First-principles data

| crystal | symmetry | case | functional | remark | ΔE (vs. P4mm phase) [meV atom⁻¹] |
|---|---|---|---|---|---|
| cubic BaTiO3 | Pm-3m | - | DFT-PBE | doubtful: it includes the strain energy of another functional's geometry | 5.34 |
| cubic PbTiO3 | - | initial space group: Pm-3m | DFT-r2SCAN | - | 30.97 |